At the DFT (PBEsol) level, randomly distributed substitutional Mo on Ni sites in nickel monosilicide (Pnma) (12.0 defects per 100 lattice sites, i.e. 24% of the Ni sublattice) (remark: a cell changed shape, which a film might not allow) shows a density of states at the Fermi level of 0.41 states/(eV atom).
At the PBEsol on rescaled r2SCAN geometries level, a free-standing 0.67 nm thick (10-11) film of Ti (P63/mmc) (6 atomic layers, both faces Ti-terminated and cut 0.37 Å above the next layer) (remark: functionals differ widely on its moments) shows a density of states at the Fermi level of 1.81 states/(eV atom).
At the PBEsol + non-self-consistent spin-orbit coupling on rescaled r2SCAN geometries level, a freestanding 1.32 nm (110) film of Os2Al3 (I4/mmm) (number of atomic layers N = 6) shows a density of states at the Fermi level of 0.644 states/(eV atom).
According to r2SCAN meta-GGA, a freestanding [100]-oriented nanowire, 0.94 nm in diameter, of Cu3Al (Pmmn) (repeat unit Al6Cu18 (24 atoms), axes chosen so that a is shorter than b) has a density of states at the Fermi level of 0.304 states/(eV atom).
At the r2SCAN meta-GGA level, a freestanding [110]-oriented nanowire, 0.8 nm in diameter, of diplatinum silicide (I4/mmm) (18 atoms/cell, cell formula Pt12Si6) shows a smearing-broadened DOS(EF) for an in-gap Fermi level of 0.299 states/(eV atom).
According to r2SCAN on PBEsol geometries, randomly distributed substitutional Si on Al sites in rhodium aluminide (Pm-3m) (6.1 defects per 100 lattice sites, i.e. 12% of the Al sublattice) has a density of states at the Fermi level of 0.43 states/(eV atom).
At the LDA on PBEsol geometries level, amorphous Ta72Al18N10 (a-Ta72Al18N10) (structure obtained by quenching the liquid) (remark: a learned potential made the glass) shows a N(EF) of 0.65 states/(eV atom).
According to LDA on PBEsol geometries, amorphous Ti48Si12O40 (melt-quenched) (remark: a learned potential made the glass) has a N(EF) of 0.56 states/(eV atom).
At the PBEsol on rescaled r2SCAN geometries level, a freestanding [0001]-oriented nanowire, 0.43 nm in diameter, of tungsten monocarbide (P-6m2) (4 atoms/cell, cell formula W2C2) (remark: partly reconstructed from the ideal cut; a lower magnetic state may have been missed; another spin state competes) shows a density of states at the Fermi level of 0.697 states/(eV atom).
At the LDA on PBEsol geometries level, amorphous Mo54Si36N10 (melt-quenched) (remark: a learned potential made the glass) shows a N(EF) of 0.59 states/(eV atom).
At the LDA on PBEsol geometries level, atomic site-swapping disorder in cobalt monoaluminide (Pm-3m) (S = 0.91, where S = 1 is full order and S = 0 a random alloy, magnetic moments started ferromagnetic) (remark: from only two cells; a cell was relaxed with other moments than it ended with) shows a density of states at the Fermi level of 0.63 states/(eV atom) and an energy per atom relative to the perfect crystal of 0.091 eV/atom.
At the RPBE on rescaled r2SCAN geometries level, a freestanding 0.68 nm (11-20) film of elemental ruthenium (P63/mmc) (slab of 5 atomic layers, ordered O adlayer (5 atoms/nm²) on the top surface) (remark: functionals differ widely on its moments) shows a N(EF) per atom of the conductor of 1.34 states/(eV atom).
According to r2SCAN meta-GGA, a freestanding [110]-oriented nanowire, 1.84 nm in diameter, of titanium(III) nitride (Fm-3m) (84 atoms/cell, cell formula Ti42N42) (remark: magnetic here, unlike the bulk, perhaps spuriously) has a density of states at the Fermi level of 0.341 states/(eV atom).
According to DFT (PBEsol), randomly distributed substitutional In on Mo sites in molybdenum (Im-3m) (defect-to-lattice-site ratio 12.0:100) has a density of states at the Fermi level of 0.60 states/(eV atom).
At the PBEsol on rescaled r2SCAN geometries level, a free-standing 0.63 nm diameter [100] nanowire of Ta2Si (I4/mcm) (12 atoms per repeat, as Ta8Si4) shows a density of states at the Fermi level of 0.832 states/(eV atom).
At the LDA on PBEsol geometries level, randomly distributed substitutional Ga on Ir sites in iridium (Fm-3m) (defect-to-lattice-site ratio 2.9:100) shows a density of states at the Fermi level of 0.88 states/(eV atom).
According to PBEsol on rescaled r2SCAN geometries, a freestanding 0.37 nm (010) film of dinickel silicide (Pnma) (number of atomic layers N = 2) has a density of states at the Fermi level of 0.957 states/(eV atom).
According to r2SCAN on PBEsol geometries, randomly placed F atoms on Rh sites in Rh (Fm-3m) (12.0 per 100 lattice sites) (remark: the lattice partly rebuilt itself on relaxing) has a density of states at the Fermi level of 1.2 states/(eV atom).
At the LDA on PBEsol geometries level, amorphous Ni72Al18N10 (a-Ni72Al18N10) (melt-quench amorphous model, starting magnetic order ferromagnetic) (remark: a learned potential made the glass) shows a N(EF) of 0.78 states/(eV atom).
At the r2SCAN meta-GGA level, a freestanding [111]-oriented nanowire, 1 nm in diameter, of ScAl (Pm-3m) (24 atoms/cell, cell formula Al12Sc12) (remark: partly reconstructed from the ideal cut; magnetic here, unlike the bulk, perhaps spuriously) shows a smearing-broadened DOS(EF) for an in-gap Fermi level of 0.197 states/(eV atom).
According to PBEsol + non-self-consistent spin-orbit coupling on rescaled r2SCAN geometries, a freestanding 0.36 nm (101) film of Ru2Al3 (I4/mmm) (6-atomic-layer slab with two Al-terminated surfaces, each cleaved 0.58 Å above the underlying Al layer) (remark: partly reconstructed from the ideal cut) has a density of states at the Fermi level of 0.388 states/(eV atom).
At the r2SCAN on PBEsol geometries level, randomly distributed substitutional In on Al sites in nickel monoaluminide (Pm-3m) (6.1 defects per 100 lattice sites, i.e. 12% of the Al sublattice) shows a density of states at the Fermi level of 0.39 states/(eV atom).
According to PBEsol on rescaled r2SCAN geometries, a freestanding 1.95 nm (100) film of OsAl (Pm-3m) (13-atomic-layer slab with two Al-terminated surfaces) has a density of states at the Fermi level of 0.561 states/(eV atom).
At the DFT (PBEsol) level, randomly placed Si vacancies in FeSi2 (P4/mmm) (6.2 per 100 lattice sites, or 9% of the Si sites, begun with parallel moments) (remark: not fully relaxed) shows a density of states at the Fermi level of 0.35 states/(eV atom).
According to r2SCAN meta-GGA, a freestanding 3.01 nm (11-20) film of osmium (P63/mmc) (number of atomic layers N = 22) (remark: magnetic here, unlike the bulk, perhaps spuriously; functionals differ widely on its moments) has a density of states at the Fermi level of 0.701 states/(eV atom).
According to PBEsol + non-self-consistent spin-orbit coupling on rescaled r2SCAN geometries, a freestanding 1.34 nm (100) film of tantalum(IV) carbide (Fm-3m) (number of atomic layers N = 6) has a density of states at the Fermi level of 0.267 states/(eV atom).
According to r2SCAN on PBEsol geometries, randomly placed Zn atoms on Al sites in CuAl2 (I4/mcm) (24.8 per 100 lattice sites, or 37% of the Al sites) has a density of states at the Fermi level of 0.32 states/(eV atom).
According to RPBE on rescaled r2SCAN geometries, a freestanding 3.96 nm (010) film of zirconium disilicide (Cmcm) (26-atomic-layer slab, Si-terminated on both sides, unrelaxed spacing of 2.14 Å to the subsurface Zr layer) has a density of states at the Fermi level of 0.330 states/(eV atom).
According to r2SCAN on PBEsol geometries, randomly distributed substitutional W on Ta sites in elemental tantalum (Im-3m) (defect-to-lattice-site ratio 6.0:100) has a density of states at the Fermi level of 1.1 states/(eV atom).
At the PBEsol on rescaled r2SCAN geometries level, a freestanding 0.36 nm (110) film of Al2Sc (Fd-3m) (3-atomic-layer slab with two Al-terminated surfaces) shows a density of states at the Fermi level of 1.08 states/(eV atom).
According to r2SCAN on PBEsol geometries, randomly distributed substitutional In on W sites in wolfram (Im-3m) (defect-to-lattice-site ratio 12.0:100) has a density of states at the Fermi level of 0.41 states/(eV atom).
At the DFT (PBEsol) level, randomly distributed substitutional Si on Co sites in dicobalt silicide (Pnma) (defect concentration 18% on the Co sublattice, 12.0 per 100 sites overall, FM starting configuration) (remark: any ferromagnetism of this host is weak, and may not be real; a cell changed shape, which a film might not allow) shows a density of states at the Fermi level of 0.67 states/(eV atom).